Simulation summary

the reaction CH3CH* + O* → CH2CH* + OH* on Ni(111) by RPBE//rev-vdW-DF2 → ETS − EIS, with the reactants adsorbed separately as the initial state 1.43 eV
H transfer from adsorbed CH₃CH₂OH to adsorbed acac, giving Hacac* + CH₃CH₂O*, on Mo(110), Hacac: acetylacetone (enol), acac: acetylacetonate by r2SCAN+rVV10//rev-vdW-DF2 (remark: the same calculation in rev-vdW-DF2 missed its lab check; a lower minimum lies just before the saddle) → ETS − EIS, with the reactants adsorbed separately as the initial state 0.22 eV
H abstraction from NH₃* by Me-amd* yielding NH₂* and HMe-amd* on the (101̄5) surface of ruthenium, HMe-amd: N,N'-dimethylacetamidine, Me-amd: N,N'-dimethylacetamidinate by r2SCAN+rVV10//rev-vdW-DF2 (remark: the same calculation in rev-vdW-DF2 missed its lab check) → ETS − EIS, with the reactants adsorbed separately as the initial state 0.93 eV
reaction RhCp(CO)2* + O* → Rh(cyclo[CCHCHCHCH])(CO)2* + OH* on Rh(211) by RPBE//rev-vdW-DF2 (remark: a bond is so stretched that an adsorbate may be little more than its pieces; the barrier may be far too high, as the path may not begin at the reactant's lowest pose) → ETS − EIS, with the reactants adsorbed separately as the initial state 2.03 eV
Langmuir–Hinshelwood step IrCl(CO)₃* + Si(CH₃)₃* → Ir(CO)₃* + SiCl(CH₃)₃* on Ir(111) by rev-vdW-DF2 (remark: this method missed its lab check) → ETS − EIS, with the reactants adsorbed separately as the initial state 1.30 eV
reaction Mo(N(CH3)2)* + H* → Mo* + HN(CH3)2* on Mo/N-terminated β-Mo2N(001) by optB88-vdW//rev-vdW-DF2 (remark: the same calculation in rev-vdW-DF2 missed its lab check; the saddle is only one stage's, and another may be higher; DFT didn't follow the whole path) → ETS − EIS, with the reactants adsorbed separately as the initial state 1.28 eV
reaction CuCl* + Al* → AlCl* + Cu* on Cu(111) by optB88-vdW//rev-vdW-DF2 (remark: the same calculation in rev-vdW-DF2 missed its lab check; the saddle is only one stage's, and another may be higher; a lower minimum lies just before the saddle; DFT didn't follow the whole path; the top lies below the separated reactants or products) → ETS − EIS, with the reactants adsorbed separately as the initial state -0.20 eV
step Ti(CH₃)Cl₃* + H* → TiCl₃* + CH₄* on the Si-terminated (111) facet of the C54 phase of TiSi₂ by optB88-vdW//rev-vdW-DF2 (remark: the same calculation in rev-vdW-DF2 missed its lab check) → ETS − EIS, with the reactants adsorbed separately as the initial state 0.90 eV